Calculated properties

thermal ALD of Ni2Al3 on Al-terminated Ni2Al3(10-11) from Ni(EtCp)2, then Al(CH3CH(CH2)CH3)3, doses: 10 Pa for 2 s then 100 Pa for 10 s, with 5 s purges | a mean-field microkinetic model on optB88-vdW//rev-vdW-DF2 (worse than guessing on published processes) (remark: this model missed its lab check; the model has no sink for the precursor's carbon, so any that stays limits growth; the cycles deposit an excess of the co-reactant's metal, with solid Al4C3 favoured; the co-reactant alone keeps depositing its own metal; not yet steady) | net Al growth per cycle (300 °C) 36000 atoms/nm² | net Ni growth per cycle (300 °C) 0.00 atoms/nm²
thermal ALD of RuAl on Al/Ru-terminated RuAl(110) from Ru(Me-amd)2(CO)2, then Al(C2H5)3, doses: 10 Pa for 2 s then 100 Pa for 10 s, with 5 s purges, Me-amd: N,N'-dimethylacetamidinate | a mean-field microkinetic model on optB88-vdW//rev-vdW-DF2 (worse than guessing on published processes) (remark: this model missed its lab check; the precursor already loosens a ligand as it lands; the model has no sink for the precursor's carbon, so any that stays limits growth; no growth of RuAl, with solid C favoured; that may be false, as this functional puts deposition too far uphill) | net Al growth per cycle (100 °C) 0.00 atoms/nm² | net Ru growth per cycle (100 °C) 0.00 atoms/nm² | net Al growth per cycle (200 °C) 0.043 atoms/nm² | net Ru growth per cycle (200 °C) 0.00 atoms/nm²
thermal ALD of CuAl on Al/Cu-terminated η2-CuAl(001) (axes b < c < a) from Cu(hfac)(vtms), then Al(CH3CH(CH2)CH3)3, doses: 10 Pa for 2 s then 100 Pa for 10 s, with 5 s purges, hfac: hexafluoroacetylacetonate, vtms: vinyltrimethylsilane, SiC5H12 | a mean-field microkinetic model on optB88-vdW//rev-vdW-DF2 (worse than guessing on published processes) (remark: this model missed its lab check; the precursor already loosens a ligand as it lands; the model has no sink for the precursor's carbon, so any that stays limits growth; saturation is unsure, as dense layers rebuild the surface; the cycles deposit an excess of the co-reactant's metal, with solid Al2O3 favoured; the co-reactant alone keeps depositing its own metal; not yet steady) | net Al growth per cycle (400 °C) 80 atoms/nm² | net Cu growth per cycle (400 °C) 0.065 atoms/nm²
thermal ALD of CuAl2 on Al/Cu-terminated θ-CuAl2(101) from Cu(hfac)2, then AlH(CH3)2, doses: 10 Pa for 2 s then 100 Pa for 10 s, with 5 s purges, hfac: hexafluoroacetylacetonate | a mean-field microkinetic model on optB88-vdW//rev-vdW-DF2 (worse than guessing on published processes) (remark: this model missed its lab check; the precursor already loosens a ligand as it lands; the model has no sink for the precursor's carbon, so any that stays limits growth; saturation is unsure, as dense layers rebuild the surface; the cycles deposit an excess of the co-reactant's metal, with solid Al2O3 favoured; the co-reactant alone keeps depositing its own metal) | net Al growth per cycle (300 °C) 33000 atoms/nm² | net Cu growth per cycle (300 °C) 0.013 atoms/nm²
thermal ALD of ZrAl3 on Al-terminated D023-ZrAl3(110) from Zr(CH3O)(MeCp)2(CH3), then Al(N(CH3)2)3, then H2, doses: 10 Pa for 2 s then 100 Pa for 10 s then 100 Pa for 10 s, with 5 s purges | a mean-field microkinetic model on r2SCAN+rVV10//rev-vdW-DF2 (worse than guessing on published processes) (remark: this model missed its lab check; the model has no sink for the precursor's carbon, so any that stays limits growth; saturation is unsure, as dense layers rebuild the surface; no growth of ZrAl3, with solid AlN favoured; that may be false, as this functional puts deposition too far uphill) | net Al growth per cycle (100 °C) 0.00 atoms/nm² | net Zr growth per cycle (100 °C) 0.00 atoms/nm² | net Al growth per cycle (200 °C) 0.0056 atoms/nm² | net Zr growth per cycle (200 °C) 0.00 atoms/nm²